Compound  Space group  Method  Hyperbolic bandwidth [eV]  avg. Im ε_inter for λ from 800 to 2500 nm
rhombohedral Mg2In2Ga15  R-3m, no. 166  r²SCAN  0.00  102
Sc4PtAg3  P4/mmm  r²SCAN  0.00  15
monoclinic Sc6SnSe3S2  C2/m, no. 12  r²SCAN  0.00  26
tetragonal Ca2NiPd3Sn4  P-4m2, no. 115  r²SCAN  0.00  38
Ca4MgIn5  P4/mmm  r²SCAN  0.00  30
hexagonal Sc2TeSe  P-6m2, no. 187  r²SCAN  0.00  20
tetragonal Mg2In2Bi  P4/mbm, no. 127  r2SCAN+rVV10  0.00  83
orthorhombic SrGa2Sn  Pnma, no. 62  r²SCAN  0.05  35
orthorhombic Au2GeBi  Pmmn, no. 59  r²SCAN  0.00  47
rhombohedral AgAuSn2  R3m, no. 160  r²SCAN  0.00  49
hexagonal Sr2Au6Sn3  P-62m, no. 189  r²SCAN  0.00  39
Y3Pd5Si  Imma  r²SCAN  0.00  37
tetragonal Nb3Mo2Pd  P4/mmm, no. 123  r²SCAN  0.00  56
tetragonal SrPtIn3  I4mm, no. 107  r²SCAN  0.00  29
rhombohedral Hf2RhAl3  R-3m, no. 166  r²SCAN  0.00  39
orthorhombic LaCuGaAl2  Imm2, no. 44  r²SCAN  0.00  36
hexagonal ScCo3Si2  P6/mmm, no. 191  r²SCAN  0.00  32
monoclinic BaPt2Sn2  C2/m, no. 12  r²SCAN  0.00  29
orthorhombic V6Mo5Al  Immm, no. 71  r²SCAN  0.00  70
YRuAl  Pnma  r²SCAN  0.00  40
tetragonal SrRhAgGe  P4/nmm, no. 129  r²SCAN  0.00  20
monoclinic Ca2LaNi2  C2/c, no. 15  r²SCAN  0.00  34
rhombohedral Y2Ni3Ge  R-3m, no. 166  r²SCAN  0.00  41
orthorhombic Ag2Ga10Sn  Fmmm, no. 69  r²SCAN  0.00  113